Crystal  Symmetry  Theory  Compression modulus [GPa]
Ni6PdPt5  Immm  EAM (force field)  211
Co3GaY4  Pmm2  PET-OMat-S (machine-learned potential)  68
Al3As2In2P3  Cm  PBEsol  73
As3Fe2Ti3Zr  Amm2  r2SCAN  143